With r2SCAN+rVV10, we obtain for the (110) surface of PbSn4Se5 (space group I4/mmm) (film thickness 6.0 Å) an electron affinity of 3.2 eV. Calculations on a two-dimensional (2D) nanosheet of Li3AuH4O4 (space group Cm) (1-layer) with PBE+D3(BJ) (remark: doubtful) yield an electron affinity of 2.7 eV.